Calculated properties

Within HSE06, near-interface W_Si in the Si4O5N2/Si(001) system (site with 1 N and 3 O neighbors in amorphous Si4O5N2, 1.4 Å away from interface 2) (remark: one site in one model; its rebonding leaves an atom further out short of a bond; this method missed its lab check) is found to have a Fermi contact coupling of 183W at the atom carrying the most spin, charge state -1 of -48.1 MHz.